DFT results

Calculations on a surface Si atom (bonded to 3 Co and Si, and to C of the adsorbate; level with the adsorbate-free surface's top heavy atom; one of 2 alike) beside intact adsorbed C2H2 on clean CoSi2(111) with the surface stacking sequence Si/Co/Si (adsorption density 0.91 nm⁻²) with r2SCAN+rVV10 yield a minimum Si–Co bond length of 2.25 angstrom, a longest Si–Co bond length of 2.35 angstrom, a bond distance R(Si–Si) of 2.57 angstrom and a silicon–carbon bond distance to the adsorbate of 1.87 angstrom.